dirhodium trioxide (Pbcn), temperature: 300, grain: 20
functional: r²SCAN
κ_L along c at 300 K (r2SCAN-BTE): 49.62 W m-1 K-1